| Compound | Symmetry | Case | Theory | Effective mass of electrons [m_0] |
|---|---|---|---|---|
| CdAg2SiTe4 | I-42m, No. 121 | - | HSE06 with spin-orbit coupling where it matters, over all directions | 0.12 |
| ordered In0.5Al0.5P | P-4m2, No. 115 | - | r²SCAN | 0.43 |
| strontium pyroantimonate weberite | - | carriers: electrons | HSE06 with spin-orbit coupling where it matters, over all directions | 0.34 |
| ordered In0.5Al0.5Sb | P-4m2, No. 115 | - | r²SCAN | 0.12 |
| InGeTe3 | P-31m, No. 162 | - | r²SCAN+rVV10, without spin-orbit coupling, over all directions | 0.39 |
| VZn2N3 | Cmc21, No. 36 | - | HSE06 with spin-orbit coupling where it matters, over all directions | 0.82 |
| CdMg2O3 | Immm, No. 71 | - | r²SCAN+rVV10, without spin-orbit coupling, over all directions | 0.30 |
| MoZn3N4 | Pmn21, No. 31 | - | HSE06 with spin-orbit coupling where it matters, over all directions | 2.04 |